Relaxed structures from a DFT study of interstitial H in amorphous In-Si oxide (In:Si = 5:1)

They can include metastable forms and reference structures, such as a clean host or a free molecule. Learned potentials proposed many of the starting structures, and made any amorphous part.

A periodic cell (HIn50O95Si10, charge +1), relaxed in r2SCAN:
156
Lattice="12.8257 0 0 0 12.8257 0 0 0 12.8257" pbc="T T T"
O 5.102 0.586 0.081
In 9.924 5.62 0.051
Si 4.23 1.905 0.217
O 7.986 6.391 0.178
O 12.462 3.663 0.269
O 4.567 7.779 0.316
In 3.278 9.659 0.345
In 6.542 4.881 0.437
In 12.52 7.97 0.45
In 10.333 12.337 0.527
O 10.831 1.458 0.801
In 6.907 11.119 0.79
O 2.759 1.65 0.869
O 10.466 7.676 1.047
O 4.964 3.119 1.119
O 0.486 6.108 1.112
O 2.38 11.336 1.228
O 2.957 4.898 1.422
In 8.187 8.05 1.551
O 0.553 0.491 1.907
O 10.355 4.62 2.059
In 11.609 2.723 2.186
Si 4.098 4.058 2.184
O 7.629 4.422 2.19
O 12.819 9.138 2.172
In 0.192 11.281 2.216
O 8.266 10.073 2.277
O 5.617 11.169 2.334
O 3.274 9.15 2.428
O 10.945 11.6 2.363
In 4.519 7.446 2.637
O 6.403 8.092 2.634
O 5.158 5.216 2.693
In 1.904 1.706 2.876
O 0.617 3.39 2.886
Si 9.016 5.012 2.884
In 1.345 5.303 2.872
O 8.975 6.645 2.979
In 3.658 11.221 3.02
In 10.901 7.604 3.173
O 3.573 3.11 3.391
O 2.688 6.84 3.472
In 1.482 8.672 3.585
O 12.747 6.816 3.686
In 9.569 10.973 3.715
O 10.609 2.045 3.832
In 6.555 9.875 3.784
O 1.508 10.865 3.892
O 3.365 0.275 4.005
In 6.605 4.631 4.138
O 8.715 4.476 4.392
O 10.339 9.148 4.396
O 4.651 10.242 4.708
O 7.705 11.369 4.663
O 1.147 1.446 4.85
O 4.908 7.274 5.035
In 4.323 1.832 5.103
O 1.596 5.019 5.121
Si 10.945 2.386 5.337
O 7.432 8.333 5.273
In 1.653 12.385 5.347
O 5.773 3.288 5.428
In 12.373 5.713 5.417
O 10.464 6.48 5.375
O 11.991 3.651 5.499
In 2.944 6.644 5.575
O 10.112 11.867 5.607
O 1.609 8.355 5.7
Si 6.292 7.372 5.901
In 1.179 3.14 5.991
O 6.806 5.79 5.965
O 11.639 1.125 6.132
In 9.507 8.33 6.113
O 9.668 2.865 6.229
O 12.725 11.531 6.231
In 9.304 5.026 6.398
In 4.62 11.305 6.394
O 5.132 0.488 6.459
Si 11.359 12.399 6.462
O 3.095 2.642 6.608
In 8.177 11.744 6.597
H 0.72 7.289 6.776
O 2.574 11.318 6.922
In 0.73 9.714 7.007
O 0.281 6.508 7.174
In 5.98 4.114 7.328
O 6.07 7.882 7.449
O 11.612 8.929 7.443
O 8.799 9.852 7.406
O 3.311 6.161 7.521
O 6.281 11.167 7.643
O 9.23 6.843 7.688
O 8.078 0.572 7.864
O 8.014 4.166 7.868
O 0.617 3.775 7.992
O 10.932 12.242 8.031
In 9.149 2.327 8.151
O 11.026 4.872 8.265
In 6.017 0.539 8.399
In 3.102 1.91 8.512
O 11.232 2.235 8.635
In 11.353 7.006 8.644
O 1.271 0.647 8.69
O 5.305 2.62 8.695
In 7.019 9.527 8.711
Si 11.999 3.678 8.794
In 1.754 5.503 8.813
In 4.561 7.23 8.833
In 10.498 10.244 8.75
O 1.672 9.676 8.891
O 5.788 5.447 9.033
In 7.856 6.147 9.109
O 4.005 0.093 9.176
In 2.258 11.671 9.156
In 12.157 0.456 9.545
O 2.844 3.767 9.567
O 0.313 6.729 9.708
O 5.096 9.046 9.753
O 10.454 8.441 9.903
O 8.639 10.757 9.901
O 12.179 11.17 10.073
O 8.586 2.261 10.159
O 3.021 6.84 10.207
O 7.509 7.969 10.161
O 6.487 12.743 10.317
O 12.4 3.642 10.381
In 5.04 3.884 10.446
In 1.406 8.31 10.426
O 8.821 5.05 10.503
In 8.502 12.788 10.704
O 10.557 0.498 10.996
Si 8.442 3.587 11.094
In 1.651 3.034 11.173
In 9.08 9.125 11.245
In 4.695 12.241 11.227
O 2.629 11.68 11.265
O 0.532 1.321 11.422
O 3.816 2.492 11.565
O 6.904 3.553 11.649
In 5.867 8.517 11.639
O 12.629 9.141 11.582
Si 11.987 10.62 11.592
In 11.291 2.354 11.832
O 1.516 5.008 11.832
O 4.96 5.335 11.961
O 11.743 6.046 12.002
O 10.453 10.487 12.13
O 9.551 3.556 12.299
O 5.127 10.466 12.328
In 3.163 6.3 12.373
O 1.955 8.116 12.493
Si 0.103 5.144 12.666
O 7.573 9.225 12.653
In 1.531 0.024 12.802
O 12.603 11.581 12.752
O 8.315 12.355 12.774

A periodic cell (HIn50O95Si10, charge +1), relaxed in HSE06:
156
Lattice="12.8257 0 0 0 12.8257 0 0 0 12.8257" pbc="T T T"
O 5.127 0.65 0.052
In 9.937 5.59 0.077
Si 4.226 1.941 0.223
O 8.008 6.348 0.201
O 12.407 3.711 0.276
O 4.588 7.783 0.294
In 6.55 4.852 0.407
In 3.312 9.643 0.365
In 12.488 7.986 0.494
In 10.351 12.34 0.552
O 10.856 1.458 0.805
In 6.945 11.087 0.798
O 2.778 1.642 0.888
O 4.954 3.154 1.13
O 0.49 6.136 1.099
O 10.471 7.638 1.126
O 2.431 11.333 1.208
O 2.955 4.926 1.442
In 8.172 8.024 1.551
O 0.595 0.468 1.906
O 10.29 4.597 2.065
In 11.591 2.75 2.184
Si 4.083 4.075 2.205
O 7.565 4.379 2.19
O 0.07 9.163 2.16
In 0.213 11.283 2.209
O 8.28 10.044 2.27
O 5.65 11.198 2.325
O 3.316 9.162 2.442
O 10.96 11.586 2.373
O 6.381 8.123 2.616
In 4.515 7.443 2.677
O 5.121 5.227 2.758
In 1.898 1.72 2.877
O 0.61 3.401 2.853
Si 8.942 4.974 2.88
In 1.328 5.32 2.864
O 8.897 6.601 2.986
In 3.689 11.249 3.001
In 10.832 7.494 3.238
O 3.566 3.104 3.394
O 2.655 6.869 3.479
In 1.513 8.715 3.586
O 12.704 6.768 3.682
In 9.595 10.923 3.712
O 10.616 2.062 3.829
In 6.555 9.888 3.772
O 1.533 10.889 3.876
O 3.376 0.279 4.009
In 6.56 4.593 4.156
O 8.655 4.449 4.393
O 10.296 9.085 4.403
O 4.676 10.292 4.697
O 7.747 11.329 4.659
O 1.172 1.45 4.855
O 4.859 7.307 5.044
In 4.318 1.814 5.114
O 1.596 5.018 5.118
Si 10.962 2.378 5.333
O 7.395 8.309 5.272
In 1.669 12.385 5.335
In 12.365 5.685 5.418
O 10.445 6.444 5.361
O 5.757 3.261 5.452
O 12.019 3.63 5.497
In 2.899 6.665 5.58
O 10.136 11.818 5.611
O 1.586 8.382 5.696
Si 6.246 7.365 5.9
In 1.2 3.143 5.995
O 6.728 5.779 5.956
O 11.633 1.101 6.11
In 9.437 8.304 6.108
O 9.7 2.875 6.23
O 12.752 11.53 6.23
In 9.294 5.007 6.385
In 4.627 11.318 6.394
O 5.147 0.484 6.464
Si 11.375 12.377 6.455
O 3.087 2.604 6.62
In 8.19 11.73 6.585
H 0.666 7.31 6.746
O 2.593 11.341 6.924
In 0.747 9.727 7.036
O 0.251 6.524 7.145
In 5.994 4.095 7.336
O 6.045 7.879 7.444
O 8.796 9.84 7.408
O 3.276 6.197 7.52
O 11.648 8.944 7.479
O 6.291 11.156 7.63
O 9.211 6.826 7.663
O 8.07 0.587 7.797
O 8.018 4.152 7.839
O 0.614 3.799 7.986
O 10.959 12.231 8.025
In 9.159 2.314 8.136
O 11.035 4.89 8.28
In 6.035 0.539 8.393
In 3.112 1.907 8.523
O 11.238 2.244 8.63
In 11.362 7.019 8.641
O 1.277 0.648 8.737
O 5.309 2.624 8.704
In 7.009 9.518 8.692
In 10.506 10.239 8.744
Si 12.002 3.688 8.794
In 1.753 5.509 8.812
In 4.554 7.218 8.832
O 1.679 9.708 8.921
O 5.79 5.444 9.021
In 7.85 6.157 9.097
O 4.027 0.11 9.172
In 2.288 11.692 9.168
In 12.156 0.451 9.547
O 2.834 3.761 9.557
O 0.33 6.754 9.679
O 5.106 9.023 9.747
O 10.442 8.438 9.893
O 8.663 10.775 9.893
O 8.576 2.251 10.132
O 7.516 7.985 10.137
O 12.155 11.164 10.093
O 3.019 6.832 10.2
O 6.511 12.735 10.303
O 12.406 3.642 10.377
In 5.037 3.885 10.442
In 1.405 8.318 10.435
O 8.788 5.037 10.468
In 8.514 12.784 10.73
O 10.562 0.522 10.985
Si 8.44 3.578 11.064
In 1.646 3.05 11.162
In 9.08 9.15 11.22
In 4.724 12.27 11.243
O 2.664 11.751 11.259
O 0.541 1.349 11.455
O 3.795 2.54 11.584
O 6.906 3.539 11.628
In 5.87 8.543 11.628
O 12.63 9.135 11.618
Si 11.985 10.614 11.609
In 11.308 2.353 11.837
O 1.511 5.01 11.846
O 4.961 5.323 11.961
O 11.727 6.071 12.012
O 10.456 10.479 12.155
O 9.557 3.553 12.257
O 5.151 10.482 12.326
In 3.176 6.314 12.357
O 1.997 8.137 12.465
O 7.59 9.197 12.641
Si 0.095 5.171 12.661
In 1.553 0.026 12.805
O 12.611 11.586 12.753
O 8.341 12.336 12.787

A periodic cell (HIn50O95Si10, charge -1), relaxed in r2SCAN:
156
Lattice="12.8257 0 0 0 12.8257 0 0 0 12.8257" pbc="T T T"
O 5.133 0.656 0.026
Si 4.221 1.941 0.192
In 9.947 5.577 0.168
O 8.013 6.366 0.202
In 3.137 9.6 0.229
O 12.423 3.563 0.293
O 4.536 7.803 0.262
In 6.549 4.873 0.441
In 12.532 7.892 0.502
In 10.297 12.306 0.538
In 6.891 11.127 0.736
O 10.741 1.437 0.787
O 2.78 1.638 0.881
O 4.952 3.15 1.102
O 2.345 11.37 1.123
O 10.48 7.618 1.15
O 0.282 5.952 1.298
O 2.931 4.907 1.462
In 8.223 8.035 1.569
O 0.505 0.605 1.885
O 10.35 4.555 2.094
O 0.029 9.19 2.133
In 0.212 11.329 2.148
In 11.788 2.498 2.183
Si 4.102 4.087 2.182
O 7.614 4.348 2.193
O 3.294 9.207 2.334
O 8.303 10.075 2.254
O 5.675 11.257 2.326
O 10.969 11.636 2.381
O 5.179 5.262 2.63
In 4.514 7.49 2.565
O 6.408 8.119 2.602
In 1.997 1.658 2.906
Si 9.003 4.918 2.899
In 3.685 11.259 2.922
O 0.711 3.345 2.951
In 1.339 5.304 2.978
O 8.919 6.56 3.01
In 10.888 7.425 3.283
O 3.627 3.144 3.407
O 2.714 6.872 3.442
In 1.513 8.73 3.509
In 6.589 9.907 3.743
In 9.622 10.915 3.718
O 12.805 6.874 3.838
O 1.558 10.965 3.778
O 3.461 0.305 3.941
O 10.716 2.027 3.853
In 6.584 4.731 4.133
O 8.682 4.407 4.411
O 10.33 9.073 4.387
O 4.687 10.267 4.632
O 7.759 11.374 4.65
O 1.221 1.374 4.872
O 4.951 7.273 5.007
In 4.388 1.845 5.079
O 1.645 5.069 5.202
O 7.455 8.374 5.261
Si 11.048 2.371 5.359
O 5.745 3.39 5.412
O 10.518 6.437 5.38
In 1.638 12.281 5.396
O 12.065 3.665 5.531
In 2.946 6.774 5.578
O 1.888 8.601 5.554
O 10.174 11.816 5.608
In 12.488 5.82 5.668
In 1.24 3.125 5.946
Si 6.318 7.41 5.888
O 6.859 5.839 5.968
O 11.713 1.067 6.129
O 9.75 2.847 6.227
In 9.529 8.341 6.16
O 5.419 0.557 6.321
In 4.753 11.408 6.266
O 12.765 11.39 6.295
In 9.323 5.011 6.377
Si 11.439 12.327 6.463
O 3.142 2.617 6.591
In 8.221 11.775 6.582
O 2.808 11.532 6.913
In 0.596 9.13 7.042
In 5.987 4.15 7.317
O 0.386 6.86 7.274
O 6.085 7.914 7.434
O 11.388 8.889 7.418
O 8.778 9.882 7.423
O 3.367 6.207 7.5
O 6.323 11.216 7.616
O 9.227 6.829 7.675
O 8.029 4.144 7.827
O 8.147 0.561 7.91
O 0.645 3.861 7.956
O 10.953 12.237 8.027
In 9.191 2.334 8.141
O 11.066 4.912 8.226
In 6.05 0.583 8.361
In 3.097 1.936 8.513
O 1.262 0.68 8.641
O 11.278 2.264 8.6
O 5.317 2.663 8.685
In 1.729 5.655 8.749
In 11.398 7.012 8.719
In 7.016 9.566 8.694
Si 12.035 3.711 8.762
In 4.578 7.264 8.836
O 1.582 9.68 8.801
In 10.476 10.271 8.786
O 5.804 5.476 9.024
In 2.278 11.669 9.008
O 4.055 0.14 9.075
In 7.853 6.183 9.087
In 12.177 0.449 9.53
O 2.834 3.827 9.529
O 5.114 9.102 9.706
O 0.347 6.813 9.839
O 8.633 10.761 9.929
O 10.472 8.452 9.951
O 8.592 2.29 10.139
O 12.116 11.151 10.102
O 3.059 6.824 10.225
O 7.496 7.993 10.15
O 6.489 12.785 10.288
O 12.391 3.695 10.354
In 5.013 3.921 10.428
O 8.823 5.06 10.444
In 1.522 8.393 10.529
In 8.496 12.816 10.665
O 10.541 0.517 10.932
In 1.6 3.078 11.082
Si 8.434 3.621 11.062
O 2.588 12.042 11.117
H 2.852 9.602 11.199
In 4.674 12.307 11.181
In 9.056 9.114 11.254
O 0.457 1.376 11.381
O 3.772 2.541 11.555
O 6.898 3.582 11.616
In 5.816 8.603 11.621
Si 11.977 10.611 11.628
O 12.711 9.185 11.691
In 11.24 2.344 11.819
O 1.48 4.95 11.952
O 4.957 5.328 11.979
O 11.737 5.98 12.059
O 10.45 10.439 12.184
O 9.529 3.572 12.275
O 5.15 10.554 12.305
In 3.144 6.238 12.403
In 1.508 0.102 12.739
O 1.802 7.824 12.721
O 7.557 9.197 12.664
O 12.554 11.664 12.737
O 8.31 12.354 12.733
Si 0.066 5.067 12.773

A periodic cell (HIn50O95Si10, charge -1), relaxed in HSE06:
156
Lattice="12.8257 0 0 0 12.8257 0 0 0 12.8257" pbc="T T T"
Si 4.22 1.964 0.193
In 9.96 5.558 0.189
O 8.033 6.341 0.219
O 4.531 7.814 0.245
In 3.132 9.586 0.243
O 12.397 3.572 0.307
In 6.563 4.858 0.415
In 12.536 7.893 0.525
In 10.302 12.289 0.567
In 6.916 11.096 0.745
O 10.762 1.415 0.784
O 2.797 1.616 0.888
O 4.944 3.17 1.11
O 2.363 11.367 1.117
O 10.499 7.603 1.191
O 0.289 5.953 1.296
O 2.938 4.929 1.477
In 8.214 8.02 1.57
O 0.525 0.602 1.898
O 10.302 4.574 2.091
O 0.084 9.205 2.122
In 0.231 11.332 2.145
In 11.843 2.434 2.179
Si 4.1 4.101 2.197
O 7.574 4.344 2.193
O 8.314 10.054 2.249
O 3.313 9.217 2.342
O 5.692 11.26 2.318
O 10.982 11.615 2.394
In 4.51 7.493 2.585
O 6.389 8.147 2.582
O 5.159 5.271 2.681
In 2.023 1.658 2.911
O 0.736 3.339 2.931
Si 8.957 4.924 2.892
In 3.708 11.275 2.915
In 1.332 5.309 2.977
O 8.878 6.561 3.02
In 10.856 7.375 3.307
O 3.636 3.144 3.412
O 2.696 6.893 3.444
In 1.532 8.754 3.512
In 6.587 9.91 3.74
In 9.636 10.878 3.72
O 10.744 2.052 3.842
O 12.778 6.843 3.832
O 1.577 10.984 3.772
O 3.481 0.318 3.919
In 6.558 4.683 4.143
O 8.646 4.411 4.405
O 10.309 9.035 4.395
O 4.703 10.31 4.63
O 7.784 11.342 4.643
O 1.263 1.38 4.885
O 4.912 7.323 5.02
In 4.379 1.831 5.092
O 1.648 5.075 5.199
O 7.433 8.358 5.269
Si 11.067 2.38 5.351
O 5.746 3.352 5.431
O 10.513 6.414 5.387
In 1.631 12.278 5.396
O 12.095 3.661 5.533
In 2.925 6.79 5.578
O 1.847 8.598 5.554
O 10.176 11.802 5.606
In 12.486 5.816 5.664
In 1.258 3.136 5.95
Si 6.287 7.406 5.889
O 6.783 5.824 5.952
O 11.706 1.06 6.109
O 9.778 2.868 6.216
In 9.507 8.332 6.168
O 5.395 0.547 6.336
In 4.743 11.408 6.282
O 12.764 11.397 6.276
In 9.312 5.005 6.362
Si 11.439 12.324 6.452
O 3.14 2.608 6.603
In 8.221 11.764 6.568
O 2.806 11.553 6.917
In 0.592 9.106 7.071
In 6.005 4.128 7.322
O 0.36 6.858 7.267
O 6.072 7.902 7.439
O 11.386 8.89 7.428
O 8.775 9.881 7.424
O 3.321 6.259 7.508
O 6.325 11.202 7.606
O 9.196 6.818 7.653
O 8.128 0.585 7.829
O 8.034 4.132 7.796
O 0.639 3.885 7.957
O 10.97 12.233 8.019
In 9.195 2.328 8.118
O 11.07 4.933 8.258
In 6.06 0.584 8.356
In 3.108 1.931 8.517
O 11.278 2.277 8.588
O 1.267 0.678 8.679
O 5.321 2.666 8.693
In 11.4 7.019 8.725
In 7.006 9.553 8.674
Si 12.033 3.721 8.767
In 1.717 5.663 8.751
In 4.569 7.251 8.841
O 1.577 9.694 8.814
In 10.477 10.275 8.781
O 5.8 5.47 9.012
In 2.289 11.68 9.016
O 4.067 0.149 9.077
In 7.838 6.2 9.077
In 12.172 0.453 9.525
O 2.826 3.813 9.523
O 5.12 9.076 9.704
O 0.355 6.838 9.822
O 10.463 8.458 9.941
O 8.652 10.781 9.923
O 8.574 2.285 10.107
O 7.504 8.014 10.13
O 12.1 11.156 10.115
O 3.053 6.822 10.23
O 6.51 12.78 10.271
O 12.396 3.678 10.355
In 5.01 3.92 10.429
O 8.783 5.053 10.412
In 1.521 8.398 10.544
In 8.504 12.815 10.695
O 10.54 0.547 10.908
Si 8.429 3.614 11.032
In 1.596 3.082 11.075
O 2.622 12.057 11.114
In 9.053 9.138 11.233
H 2.857 9.615 11.217
In 4.701 12.323 11.188
O 0.473 1.384 11.403
O 3.756 2.578 11.571
O 6.899 3.572 11.605
In 5.81 8.631 11.62
Si 11.976 10.611 11.637
O 12.704 9.184 11.707
In 11.247 2.34 11.827
O 1.478 4.937 11.968
O 4.959 5.321 11.982
O 11.733 5.977 12.073
O 9.537 3.572 12.23
O 10.451 10.444 12.193
O 5.183 10.573 12.3
In 3.147 6.238 12.398
In 1.528 0.094 12.732
O 1.801 7.818 12.716
O 7.569 9.175 12.652
O 12.564 11.661 12.742
O 8.326 12.335 12.748
O 5.152 0.703 12.822
Si 0.063 5.065 12.78

A periodic cell (HIn50O95Si10, charge -1), relaxed in r2SCAN:
156
Lattice="12.8257 0 0 0 12.8257 0 0 0 12.8257" pbc="T T T"
Si 4.236 1.945 0.163
O 12.506 3.655 0.231
In 9.994 5.67 0.208
O 8.039 6.414 0.196
O 4.518 7.879 0.166
In 3.216 9.663 0.311
In 6.559 4.916 0.394
In 10.288 12.403 0.531
In 12.522 7.974 0.572
O 10.709 1.556 0.741
O 2.789 1.622 0.836
In 6.897 11.16 0.782
O 4.953 3.166 1.075
O 10.496 7.635 1.229
O 2.369 11.393 1.176
O 0.433 6.077 1.26
O 2.958 4.976 1.452
In 8.194 8.044 1.598
O 0.493 0.638 1.821
O 7.621 4.349 2.14
O 10.367 4.583 2.076
O 0.075 9.246 2.149
In 11.836 2.49 2.161
Si 4.105 4.108 2.164
In 0.211 11.384 2.171
O 8.313 10.063 2.284
O 3.308 9.176 2.386
O 5.694 11.296 2.375
O 10.959 11.676 2.359
O 6.378 8.144 2.626
O 5.183 5.266 2.669
In 2.015 1.654 2.863
O 0.741 3.362 2.874
Si 8.998 4.903 2.871
In 4.519 7.485 2.864
In 1.376 5.319 3.005
O 8.897 6.543 3.032
In 3.698 11.255 2.97
O 3.624 3.135 3.366
In 10.868 7.358 3.365
O 2.691 6.891 3.599
In 1.511 8.76 3.56
In 9.658 10.895 3.719
O 10.773 1.958 3.82
In 6.61 9.927 3.783
O 1.548 11.011 3.785
O 3.454 0.311 3.912
O 12.8 6.854 3.884
In 6.598 4.672 4.124
O 8.699 4.354 4.37
O 10.334 9.043 4.428
O 4.696 10.26 4.642
O 7.804 11.389 4.644
O 1.147 1.328 4.777
In 4.41 1.775 5.054
O 1.656 4.991 5.159
O 4.912 7.339 5.167
Si 11.079 2.317 5.33
O 7.437 8.382 5.308
O 5.773 3.29 5.36
In 1.618 12.285 5.429
O 12.081 3.62 5.495
O 10.553 6.384 5.457
O 1.952 8.786 5.564
O 10.205 11.786 5.608
In 12.535 5.764 5.746
In 2.85 6.819 5.782
In 1.264 3.068 5.878
O 6.859 5.813 5.919
Si 6.335 7.392 5.978
O 11.743 1.024 6.136
O 9.769 2.775 6.177
In 9.51 8.3 6.188
O 5.382 0.475 6.334
In 4.703 11.319 6.333
O 12.77 11.339 6.348
In 9.283 4.947 6.365
Si 11.453 12.294 6.485
O 3.09 2.403 6.563
In 8.25 11.773 6.578
O 2.763 11.521 6.969
O 0.975 6.812 7.06
In 0.611 9.074 7.063
In 5.914 4.03 7.277
O 3.561 5.487 7.329
O 8.834 9.877 7.433
O 11.437 8.697 7.512
O 6.256 7.791 7.584
O 6.362 11.198 7.57
O 7.968 4.016 7.701
O 9.141 6.793 7.702
O 8.149 0.52 7.949
O 0.652 3.811 7.895
H 4.266 5.783 7.95
O 10.947 12.205 8.042
In 9.177 2.305 8.092
O 11.077 4.851 8.113
In 6.024 0.532 8.359
In 3.077 1.905 8.538
In 3.874 8.402 8.485
O 11.278 2.228 8.585
O 1.25 0.632 8.707
O 5.252 2.553 8.678
Si 12.053 3.667 8.706
In 1.791 5.568 8.707
In 7.043 9.623 8.72
In 10.496 10.225 8.79
O 5.672 5.323 8.93
In 11.024 6.865 8.874
O 1.632 9.591 8.884
In 7.503 6.328 8.966
In 2.254 11.64 9.064
O 4.01 0.088 9.17
In 12.154 0.442 9.543
O 2.787 3.793 9.552
O 0.143 6.664 9.585
O 5.101 9.555 9.767
O 8.661 10.798 9.926
O 2.933 7.004 10.007
O 10.371 8.454 10.023
O 8.649 2.366 10.112
O 12.114 11.129 10.11
O 8.712 5.189 10.195
O 7.401 8.082 10.197
O 12.396 3.696 10.306
O 6.5 12.752 10.28
In 5.02 3.923 10.393
In 1.178 8.218 10.449
In 8.5 0.035 10.652
Si 8.453 3.773 10.922
O 10.551 0.543 10.969
In 1.601 3.115 11.159
O 2.595 11.658 11.201
In 4.693 12.206 11.157
In 8.994 9.199 11.308
O 0.503 1.375 11.399
O 3.777 2.57 11.544
O 6.946 3.666 11.56
In 5.799 8.651 11.563
Si 11.934 10.624 11.643
O 12.532 9.129 11.668
In 11.242 2.436 11.771
O 1.516 5.092 11.867
O 4.95 5.352 11.947
O 9.605 3.79 12.098
O 11.791 6.101 12.081
O 10.411 10.521 12.213
In 3.19 6.364 12.3
O 5.098 10.553 12.408
O 1.867 8.082 12.497
In 1.545 0.055 12.708
O 7.51 9.243 12.71
O 12.593 11.628 12.738
O 8.293 12.393 12.737
O 5.124 0.647 12.791
Si 0.134 5.173 12.756

A periodic cell (HIn50O95Si10, charge -1), relaxed in HSE06:
156
Lattice="12.8257 0 0 0 12.8257 0 0 0 12.8257" pbc="T T T"
Si 4.242 1.974 0.183
O 12.486 3.664 0.248
In 9.998 5.655 0.208
O 8.045 6.387 0.211
In 3.252 9.638 0.322
In 6.561 4.898 0.371
In 12.522 7.967 0.581
In 10.287 12.396 0.565
O 10.743 1.533 0.744
In 6.913 11.143 0.782
O 2.822 1.582 0.865
O 4.948 3.19 1.109
O 10.505 7.621 1.243
O 2.4 11.362 1.159
O 0.437 6.08 1.264
O 2.949 4.963 1.521
In 8.167 8.027 1.587
O 0.525 0.611 1.841
O 7.571 4.363 2.148
O 10.312 4.602 2.062
O 0.109 9.238 2.145
In 11.882 2.438 2.162
Si 4.099 4.107 2.219
In 0.227 11.365 2.16
O 8.317 10.034 2.279
O 3.346 9.148 2.391
O 5.706 11.295 2.362
O 10.972 11.65 2.367
O 6.337 8.166 2.591
O 5.147 5.26 2.78
In 2.037 1.641 2.88
O 0.758 3.34 2.867
Si 8.953 4.922 2.86
In 1.369 5.311 3.006
O 8.865 6.557 3.034
In 4.527 7.474 3.013
In 3.717 11.25 2.959
O 3.643 3.093 3.397
In 10.843 7.33 3.363
O 2.665 6.904 3.645
In 1.534 8.772 3.553
In 9.671 10.857 3.715
O 10.788 1.974 3.809
In 6.614 9.929 3.765
O 1.57 11.008 3.766
O 3.465 0.288 3.921
O 12.763 6.808 3.866
In 6.587 4.61 4.153
O 8.679 4.368 4.362
O 10.321 9.011 4.43
O 4.716 10.273 4.635
O 7.829 11.36 4.625
O 1.188 1.325 4.801
In 4.392 1.76 5.08
O 1.644 4.982 5.155
O 4.891 7.356 5.217
Si 11.088 2.322 5.321
O 7.429 8.357 5.298
O 5.779 3.248 5.402
In 1.626 12.267 5.416
O 12.096 3.612 5.498
O 10.545 6.37 5.469
O 1.899 8.778 5.563
O 10.211 11.775 5.598
In 12.526 5.754 5.72
In 2.801 6.823 5.811
In 1.27 3.071 5.891
O 6.823 5.793 5.918
Si 6.337 7.376 5.989
O 11.735 1.021 6.116
O 9.785 2.789 6.166
In 9.495 8.292 6.188
O 5.358 0.464 6.345
In 4.7 11.316 6.328
O 12.775 11.347 6.316
In 9.289 4.942 6.36
In 8.257 11.773 6.55
Si 11.459 12.291 6.466
O 3.082 2.404 6.583
O 2.771 11.534 6.968
O 0.929 6.804 7.053
In 0.604 9.062 7.086
In 5.96 3.999 7.301
O 3.495 5.507 7.351
O 8.841 9.885 7.42
O 11.432 8.711 7.511
O 6.375 11.195 7.535
O 6.293 7.781 7.587
O 7.997 4.002 7.682
O 9.138 6.794 7.701
O 8.133 0.545 7.862
O 0.638 3.832 7.902
H 4.233 5.763 7.939
O 10.973 12.199 8.027
In 9.191 2.294 8.075
O 11.067 4.861 8.148
In 6.037 0.528 8.347
In 3.086 1.905 8.545
In 3.867 8.415 8.454
O 11.28 2.235 8.579
O 1.255 0.633 8.745
O 5.262 2.548 8.692
Si 12.046 3.675 8.716
In 1.761 5.577 8.714
In 7.054 9.631 8.683
In 10.498 10.238 8.78
O 5.677 5.306 8.917
In 11.024 6.888 8.854
O 1.566 9.636 8.907
In 7.493 6.35 8.966
In 2.272 11.656 9.067
O 4.026 0.104 9.167
In 12.152 0.447 9.541
O 2.776 3.778 9.554
O 0.13 6.694 9.58
O 5.122 9.573 9.709
O 8.679 10.826 9.915
O 2.893 7 10.012
O 10.366 8.473 10.007
O 8.623 2.364 10.083
O 12.086 11.145 10.128
O 8.659 5.186 10.19
O 7.418 8.117 10.171
O 12.4 3.68 10.312
O 6.524 12.755 10.26
In 5.015 3.918 10.394
In 1.156 8.241 10.451
In 8.506 0.043 10.685
O 10.549 0.58 10.948
Si 8.439 3.762 10.903
In 1.601 3.118 11.16
O 2.627 11.717 11.189
In 4.712 12.264 11.165
In 9.006 9.234 11.287
O 0.52 1.387 11.433
In 5.824 8.735 11.502
O 3.76 2.606 11.577
O 6.941 3.65 11.557
O 12.51 9.132 11.683
Si 11.929 10.633 11.656
In 11.251 2.439 11.783
O 1.522 5.077 11.894
O 4.932 5.325 11.961
O 9.607 3.785 12.061
O 11.793 6.094 12.097
In 3.193 6.401 12.197
O 10.409 10.544 12.227
O 5.132 10.601 12.387
O 1.856 8.095 12.484
In 1.567 0.047 12.712
O 7.532 9.242 12.69
O 12.611 11.623 12.745
O 5.165 0.711 12.767
Si 0.137 5.172 12.771
O 4.507 7.926 12.819
O 8.305 12.391 12.758
